HSE06//r²SCAN+rVV10 gives HCl-covered Si(100), 3.4 molecules/nm² adsorbed on the clean p(2×2) buckled-dimer reconstruction (in-plane supercell area: 1.18 nm2) (remark: r2SCAN+rVV10 missed its lab check on level shifts) a valence band edge of the slab, referenced to the vacuum level of -6.18 eV and a conduction band minimum of the slab relative to vacuum of -4.37 eV. r²SCAN gives a Zn atom (neighbours O at 1.89, 1.90 and 1.99 Å; nearest metal In at 3.30 Å; 2.07 Å from the defect) at an O vacancy (charge +2; the missing O was bonded to 1 Ga and 2 Zn; nearest metals Zn at 2.1 Å, Zn at 3.1 Å, Zn at 3.3 Å, Zn at 3.4 Å and In at 3.4 Å) in amorphous InGaZnO4 of low density (5.24 g/cm³) (remark: not checked against measurements; a learned potential made the glass; includes a lasting rearrangement of the glass; without the cell's charged background, about 0.2 eV higher per unit of positive charge; with the core hole its sign may differ) an initial-state Zn 1s core-level binding energy shift relative to the Zn average in the defect-free film of 1.43 eV and an initial-state chemical shift of the Zn 1s XPS binding energy from the same atom's defect-free value of 1.88 eV. rev-vdW-DF2//r²SCAN+rVV10 predicts that the reaction [C5H14NSi]* + Ta(NMe2)5 → NMe2* + [C5H14NSi]Ta(NMe2)4* (Ta(NMe2)5 = pentakis(dimethylamido)tantalum) at a full inhibitor layer of (dimethylamino)trimethylsilane (bound by SiMe3(NMe2) → SiC5H14N* + ½ H2; 1.9 per nm²), less one molecule per cell, on Ru(0001) (clean surface) (1.57 nm² periodic slab model) (remark: not checked against measurements; from a constrained structure, not a true saddle) has an apparent barrier (transition state vs. separated reactants) of 2.37 eV and an E_a from the adsorbed state of 3.54 eV. rev-vdW-DF2 predicts that Se_ad on free-standing ML GaSe has a stable charge state at midgap Fermi level of 0.00 e. CCSD(T)//ωB97X-D3(BJ) predicts that the gas-phase dissociative ionization e⁻ + GaMe2(OMe) → GaMe2 + OCH3⁺ (rearranged) + 2 e⁻ (remark: not checked against measurements) has a 0 K thermochemical threshold energy of 11.36 eV. B2GP-PLYP-D3(BJ)//ωB97X-D3(BJ) gives the gas-phase dissociative ionization e⁻ + MoCpMe2 → MoMe2 + Cp⁺ + 2 e⁻ (remark: not checked against measurements; a ground state's spin is unsure) a 0 K thermochemical threshold energy of 11.64 eV. r²SCAN predicts that interstitial hydrogen at a coherent (111) twin boundary in zinc telluride (ZnTe) (No. 216) (rotational twin, charge state +1) (remark: not checked against measurements) has a minimum segregation energy over sites in the planar fault, for the side of the polar fault on which the defect has the lower energy, negative if bound to the fault of -0.022 eV. DD-RSH-CAM predicts that a Cr substitutional on Al in w-AlN (remark: this method missed its lab check on levels) has a 300 K emission peak width (FWHM) for capture of a CBM electron by the +1 charge state of 0.78 eV. r²SCAN + defect scattering theory predicts that a Pt substitutional on Ti in titanium silicide (TiSi) (No. 62) (remark: not checked against measurements; only the initial slope, as a whole at.% may add far less) has a Δρ_0,avg/c in the dilute limit of 202 μΩ cm per at.%, a residual resistivity increase per at.% of defects along [100], dilute limit of 205 μΩ cm per at.%, a residual resistivity increase per at.% of defects along [010], dilute limit of 183 μΩ cm per at.% and a specific residual resistivity along the c axis (dilute limit) of 218 μΩ cm per at.%. harmonic transition-state theory on rev-vdW-DF2 gives Ti(CH3)2* decomposition to Ti(CH2)(CH3)* + H* on the Si termination of C49-TiSi2(021) in the a < c < b cell setting (remark: this method missed its lab check on barriers; the barrier may be far too high, as the path may not begin at the reactant's lowest pose) a log10(k_rev/s⁻¹) at 300 °C, per site at unit coverages of 4.3. PW6B95-D3(BJ)//ωB97X-D3(BJ) gives the gas-phase ligand exchange GaF3 + BCl3 → GaClF2 + BCl2F (remark: not checked against measurements) an enthalpy of reaction at 298 K of -96.0 kJ/mol. RPBE on rescaled r²SCAN geometries gives a freestanding 0.61 nm (110) film of Ni-Al compound NiAl (No. 221) (3 ML, T = 300 K, I ∥ [1-10]) (remark: not checked against measurements) a ballistic Landauer conductance per width of 7.02 G₀/nm, a Sharvin conductance per unit area of 0.880 ×10¹⁵ S/m², a ratio of ballistic conductance per cross-sectional area to that of the bulk of 0.883 and a bulk-normalized conductivity (CRTA, same τ as bulk) of 0.834. CCSD(T)//ωB97X-D3(BJ) gives the splitting of a free SiHClI molecule into neutral SiClI and H fragments (remark: not checked against measurements) a BDE at 0 K of 2.05 eV. PBEsol gives a Cu substitutional on Ni in nickel silicide (Ni2Si) (No. 62) (Ni 4c site with nearest-neighbor Si at 2.29 Å) (remark: not checked against measurements) a formation energy above that of the most favorable Cu site, at the Ni-rich extreme where the formation energy of a native defect falls to zero of 1.11 eV, a formation energy above that of the most favorable Cu site, at the Si-rich extreme where the formation energy of a native defect falls to zero of 0.13 eV and a ΔE_f relative to the most stable Cu site (midpoint chemical potentials) of 0.13 eV. PBEsol predicts that the Li-Sr compound Li2Sr3 (No. 136) (structure optimized with r2SCAN) (remark: the structure isn't fully relaxed) has a Sharvin conductance per unit area through the (001) plane of 0.196 ×10¹⁵ S/m², a Sharvin conductance per unit area through the (100) plane of 0.212 ×10¹⁵ S/m², a Sharvin conductance per unit area through the (110) plane of 0.194 ×10¹⁵ S/m², a Sharvin conductance per unit area through the (101) plane of 0.218 ×10¹⁵ S/m² and a Sharvin conductance per unit area through the (111) plane of 0.211 ×10¹⁵ S/m². r²SCAN predicts that V_Si near the interface of Si0.5Ge0.5 grown pseudomorphically on Si(001) (distance into Si0.5Ge0.5 from interface 1: 3.5 Å, first coordination shell of 2 Ge and 2 Si) (remark: one site in one model; the same calculation in HSE06 missed its lab check) has an effective electron correlation energy, U_eff, of the defect in charge state -1 of 0.11 eV. ωB97M-V//PBE0-D3(BJ) predicts that the gas-phase reaction Al(CH3CH(CH2)CH3)2I → AlH(CH3CH(CH2)CH3)I + CH3C(CH2)CH3 (remark: this method missed its lab check) has a reaction enthalpy at 298 K of 113.1 kJ/mol. CCSD(T)//ωB97X-D3(BJ) predicts that the abstraction SiCl4(g) + SiH3(g) → SiCl3(g) + SiH3Cl(g) has an enthalpy of reaction at 298 K of 5.0 kJ/mol. optB86b-vdW on r²SCAN geometries predicts that Ge on Cu's site in CuAl2 (I4/mcm) (rich limits set by the pure elements or spontaneous vacancies, ignoring other compounds) (remark: not checked against measurements) has a heat of solution of bulk germanium at the Cu-rich limit of 0.99 eV and a heat of solution of bulk germanium at the Al-rich limit of 0.51 eV. transition-state theory on optB88-vdW//r²SCAN+rVV10 (no better than guessing on published processes) gives the initial uptake of Hf(NO3)4 with no inhibitor on bare Cu(111) vs. AlN(0001) with every outermost Al atom capped, NH2:NH3 = 3:1 (10 Pa precursor partial pressure) (remark: r2SCAN+rVV10 missed its lab check on sticking probabilities; first steps on ideal surfaces, not a film's selectivity; this approach missed its lab check on selectivity; uptake on AlN may be too high; uptake on Cu(111) may be too high) a log10 of the uptake selectivity for Cu(111) over AlN (ratio of rates) at 150 °C of 17.3, a log10 of the uptake selectivity for Cu(111) over AlN (ratio of rates) at 250 °C of 15.2 and a log10 of the uptake selectivity for Cu(111) over AlN (ratio of rates) at 350 °C of 13.8. a mean-field microkinetic model on r²SCAN+rVV10//rev-vdW-DF2 (worse than guessing on published processes) predicts that thermal ALD of Mo3Si on Si-terminated Mo3Si(110) from Mo(N(CH3)2)4, then SiH3CH3 (doses: 10 Pa for 2 s then 100 Pa for 10 s, with 5 s purges) (remark: this model missed its lab check; growth from the precursor alone may be false; the model has no sink for the precursor's carbon, so any that stays limits growth; saturation is unsure, as dense layers rebuild the surface; no growth of Mo3Si, with solid C favoured; that may be false, as this functional puts deposition too far uphill; not yet steady) has a net Mo loading per cycle at T = 100 °C of 0.025 atoms/nm² and a net Si loading per cycle at T = 100 °C of 0.023 atoms/nm². LAK on r²SCAN geometries predicts that an In atom (with a share of the trapped electrons; neighbours O at 2.21, 2.22, 2.22 and 2.29 Å; nearest metal Zn at 3.04 Å; 1.96 Å from the defect) at an O vacancy (charge 0; the missing O was bonded to 3 In; nearest metals In at 2.0 Å, In at 2.1 Å, In at 2.3 Å, In at 2.9 Å and Zn at 3.2 Å) in amorphous 10:1:1 indium-gallium-zinc oxide (remark: such values missed their lab check, which had only other elements; a learned potential made the glass; it may ionize in a larger cell) has a ¹¹⁵In C_Q of 170 MHz and an electric field gradient asymmetry parameter of 0.84. r²SCAN+rVV10 predicts that the reaction Si-H + H2O → Si-OH + H2 of one molecule with one Si-H bond in hydrogenated amorphous silicon carbonitride (SiCN:H) with 39% H (modelled as Si36N22C28H54) (at one 1.5 Å bond picked for a low transition state, with the attacked Si bonded to 1 H, 1 N and 2 C, and the leaving H to 1 Si) (remark: this method missed its lab check on reaction energies; the glass is a bond-switching model) has an energy of reaction (referenced to the free gas and pristine glass, with the byproduct desorbed to the gas phase, negative when favorable) of -1.15 eV. r²SCAN on r²SCAN+rVV10 geometries gives an Al atom (in C2H6Al; bonded to 2 C, and to 2 O of the surface) of the adsorbed product of the step O-SiMe3* + Al2Me6 → O-Al2Me5* + SiMe4 (earlier: SiMe3(NMe2) binds at O-H and loses NMe2 as HNMe2) on hydroxyl-terminated α-Al2O3(0001) at a bridging OH coverage of 15.3 nm⁻² (surface coverage 0.73 nm⁻²) (remark: the product may have lower forms) a ground-state Bader charge of Al of 2.38 e, an Al Bader charge (core-hole state, incl. hole charge) of 2.58 e and an extra electrons in the adsorbate's Bader volumes with the core hole relative to the ground state (overestimate of charge transfer) of 0.27.